First-principles data

compound & symmetry & system & functional & remark & surface energy [J m⁻²] \\
\hline
β-SrHN(010) & - & film 3.9 angstroms in thickness & DFT (PBEsol) & - & 0.58 \\
YPt2In(010) & P21/m, monoclinic & film 8.7 angstroms in thickness & r2SCAN+SOC & doubtful: it includes the strain energy of another functional's geometry & 1.42 \\
InGa4N2As3(11-20) & R3m, rhombohedral & film 5.6 angstroms in thickness & N12 & doubtful: it includes the strain energy of another functional's geometry & 0.26 \\
RbTlAu2I4 & I222 & (001) surface, 4.3 Å film & r2SCAN meta-GGA & - & 0.09 \\
Mg6AuGa & I4/mmm & (100) surface, 7.4 Å film & AM05 & doubtful: it includes the strain energy of another functional's geometry & 0.80 \\
GaAlAsSb & Cm & (010) surface, 13.3 Å film & PET-MAD-S 1.6 (machine-learned potential) & - & 0.31 \\
BaAsF(110) & Cmcm, orthorhombic & film 8.5 angstroms in thickness & r2SCAN meta-GGA & - & 0.66 \\
ordered In0.5Al0.5N(010) & Pna21, orthorhombic & film 10.0 angstroms in thickness & r2SCAN meta-GGA & - & 1.96 \\
Mg2CdTe3(010) & Cc, monoclinic & film 6.8 angstroms in thickness & HISS & doubtful: it includes the strain energy of another functional's geometry & 0.35 \\
Y2Cu6Al & P-3m1 & (11-20) surface, 10.7 Å film & HSE06 hybrid DFT & doubtful: it includes the strain energy of another functional's geometry & 1.36 \\
Au2Cu(10-10) & P-62m, hexagonal & film 13.0 angstroms in thickness & HSE06 hybrid DFT & doubtful: it includes the strain energy of another functional's geometry & 0.99 \\
ordered KTe0.5Se1.5(001) & P21/c, monoclinic & film 18.8 angstroms in thickness & r2SCAN meta-GGA & - & 0.13 \\